hydroxylated monoclinic HfO2(001), with 7.6 bridging OH per nm², after adding 7.6 HF per nm², one impact of a neutral 25 eV Ar atom, incident along the normal, aimed at a point 0.1 Å from the highest Hf atom, on a line that passes 0.70 Å from F at the top and 1.99 Å from H at the top, slab at 0 K, depths below the host's highest atom, negative above it
functional: r2SCAN molecular dynamics
remark: one trajectory, not a mean
depth of the projectile (at 1.2 fs): -3.19 Å
depth of the projectile (at 7.1 fs): -2.54 Å
depth of the projectile (at 13 fs): -1.90 Å
depth of the projectile (at 20.4 fs): -1.19 Å
depth of the projectile (at 29.8 fs): -0.62 Å
depth of the projectile (at 49.4 fs): -0.11 Å

a-Si₃N₄ with F and NH after structural rearrangement, one impact of a neutral 25 eV Cl atom, normal incidence, impact parameter 1.77 Å to H (0.7 Å above the top) and 1.30 Å to N (at the top), slab at 0 K, depths below the host's highest atom, negative above it
functional: r2SCAN molecular dynamics
remark: one trajectory, not a mean; a learned potential made the glass
depth of the projectile (at 0.8 fs): -3.11 Å
depth of the projectile (at 6.1 fs): -2.48 Å
depth of the projectile (at 11.5 fs): -1.85 Å
depth of the projectile (at 16.9 fs): -1.23 Å
depth of the projectile (at 23.4 fs): -0.55 Å
depth of the projectile (at 31.1 fs): 0.05 Å

clean Si₀.₅Ge₀.₅(100)-p(2×2) surface with buckled dimers, one impact of a neutral 35 eV Ar atom, polar angle 0°, aim offset 0.1 Å from the middle of the largest open gap between the top atoms, incoming line 0.51 Å from Ge (2.9 Å below top) and 1.52 Å from Ge (4.3 Å below top), 0 K substrate, depths below the host's highest atom, negative above it
functional: r2SCAN molecular dynamics
remark: one trajectory, not a mean
depth of the projectile (at 1 fs): -2.12 Å
depth of the projectile (at 6 fs): -1.47 Å
depth of the projectile (at 11 fs): -0.82 Å
depth of the projectile (at 16 fs): -0.17 Å
depth of the projectile (at 21.2 fs): 0.48 Å
depth of the projectile (at 26.8 fs): 1.12 Å

clean Cu(111) surface, one impact of a neutral 50 eV Ar atom, projectile launched 55° from the normal, aimed to miss one top-layer copper atom by 1.03 Å and another by 1.82 Å, 0 K substrate, depths taken from the highest host atom, negative above it
functional: r2SCAN molecular dynamics
remark: one trajectory, not a mean
depth of the projectile (at 0.8 fs): -3.83 Å
depth of the projectile (at 5 fs): -3.46 Å
depth of the projectile (at 9.2 fs): -3.09 Å
depth of the projectile (at 13.4 fs): -2.71 Å
depth of the projectile (at 17.6 fs): -2.34 Å
depth of the projectile (at 21.8 fs): -1.98 Å

Si(100)-(2×1):F with one F per dimer Si atom, one impact of a neutral 75 eV Ar atom, 0° incidence, aimed 0.1 Å from the midpoint of the widest opening between the uppermost atoms, line of flight 1.89 Å from a Si atom lying 1.2 Å beneath the top and 0.15 Å from another Si atom lying 2.5 Å beneath the top, T_slab = 0 K, at the force maximum on the projectile
functional: r2SCAN molecular dynamics
remark: the slab is thin for this impact; one trajectory, not a mean
depth of the projectile (below the host's highest atom, negative above it): 1.39 Å

clean Al(100) surface, one impact of a neutral 25 eV Ar atom, perpendicular incidence, nominal impact point 0.1 Å from the topmost Al, incidence axis 0.10 Å from Al in the top layer and 1.90 Å from Al 2.1 Å below that layer, Ts = 0 K, depth zero at the host's topmost atom and increasing into the bulk
functional: r2SCAN molecular dynamics
remark: one trajectory, not a mean
depth of the projectile (at 63.2 fs): -0.61 Å
depth of the projectile (at 105.3 fs): -0.41 Å
depth of the projectile (at 147.7 fs): -0.59 Å
depth of the projectile (at 190.6 fs): -1.17 Å
depth of the projectile (at 245.1 fs): -2.44 Å
depth of the projectile (at 268.5 fs): -3.06 Å

single-layer WSe₂ nanosheet, one impact of a neutral 25 eV Xe atom, at normal incidence, aiming point 0.1 Å from the highest-lying W atom, impact line 1.84 Å from a top Se and 1.87 Å from another top Se, slab temperature 0 K, depths taken below the host's highest atom, negative above it
functional: r2SCAN molecular dynamics
remark: one trajectory, not a mean
depth of the projectile (at 77.9 fs): -0.57 Å
depth of the projectile (at 119.1 fs): -0.79 Å
depth of the projectile (at 161.1 fs): -1.32 Å
depth of the projectile (at 196.7 fs): -1.98 Å
depth of the projectile (at 250.8 fs): -3.25 Å
depth of the projectile (at 276.9 fs): -3.89 Å

bare a-InGaZnO₄ surface, one impact of a neutral 35 eV Ar atom, impact along the surface normal, aimed at 0.1 Å from the centre of the broadest gap between the top-lying atoms, b = 1.13 Å relative to O 1.8 Å below the top and b = 1.83 Å relative to Zn 2.4 Å below the top, slab at 0 K, depths from the host's highest atom, sign negative above it
functional: r2SCAN molecular dynamics
remark: one trajectory, not a mean; a learned potential made the glass
depth of the projectile (at 1 fs): -1.32 Å
depth of the projectile (at 6 fs): -0.67 Å
depth of the projectile (at 11 fs): -0.02 Å
depth of the projectile (at 16.3 fs): 0.62 Å
depth of the projectile (at 22.1 fs): 1.26 Å
depth of the projectile (at 28.5 fs): 1.85 Å

amorphous Al₂O₃ bearing F, in a rearranged configuration, one impact of a neutral 50 eV Ar atom, impact along the surface normal, aimed at 0.1 Å from the centre of the broadest gap between the top-lying atoms, b = 0.39 Å relative to Al 1.4 Å below the top and b = 1.55 Å relative to O 0.9 Å below the top, slab at 0 K, depths from the host's highest atom, sign negative above it
functional: r2SCAN molecular dynamics
remark: the slab is thin for this impact; one trajectory, not a mean; a learned potential made the glass
depth of the projectile (at 33.1 fs): 0.55 Å
depth of the projectile (at 52.9 fs): 0.55 Å
depth of the projectile (at 102.1 fs): -0.05 Å
depth of the projectile (at 124.8 fs): -0.60 Å
depth of the projectile (at 146.2 fs): -1.20 Å
depth of the projectile (at 187.4 fs): -2.46 Å

monolayer of MoS2, one impact of a neutral 25 eV Kr atom, incident along the normal, on a line that passes 1.44 Å from S at the top and 1.89 Å from S at the top, slab at 0 K, depths below the host's highest atom, negative above it
functional: r2SCAN molecular dynamics
remark: one trajectory, not a mean
depth of the projectile (at 1.3 fs): -3.55 Å
depth of the projectile (at 9.8 fs): -2.90 Å
depth of the projectile (at 18.5 fs): -2.25 Å
depth of the projectile (at 27.4 fs): -1.61 Å
depth of the projectile (at 37.6 fs): -0.97 Å
depth of the projectile (at 54.3 fs): -0.28 Å

α-quartz SiO₂(0001) with 9.7 geminal silanols per nm² after 6.3 OH per nm² were exchanged for F, one impact of a neutral 50 eV Ar atom, normal impact, line of incidence missing the top F by 0.42 Å and the H 0.1 Å below the top by 1.70 Å, substrate at 0 K, z measured downward from the highest host atom, z < 0 above
functional: r2SCAN molecular dynamics
remark: one trajectory, not a mean
depth of the projectile (at 0.8 fs): -3.20 Å
depth of the projectile (at 5 fs): -2.55 Å
depth of the projectile (at 9.2 fs): -1.90 Å
depth of the projectile (at 13.5 fs): -1.29 Å
depth of the projectile (at 16.2 fs): -0.96 Å
depth of the projectile (at 20.2 fs): -0.62 Å

clean (100) surface of TiN, one impact of a neutral 25 eV Kr atom, along the normal, targeting a point 0.1 Å from the highest Ti, on a line 0.10 Å from Ti 0.2 Å under the top and 0.10 Å from N 2.2 Å under the top, slab at 0 K, depths under the host's highest atom (negative = above)
functional: r2SCAN molecular dynamics
remark: one trajectory, not a mean
depth of the projectile (at 1.3 fs): -4.20 Å
depth of the projectile (at 9.8 fs): -3.55 Å
depth of the projectile (at 18.4 fs): -2.90 Å
depth of the projectile (at 27 fs): -2.25 Å
depth of the projectile (at 36.1 fs): -1.61 Å
depth of the projectile (at 40.5 fs): -1.37 Å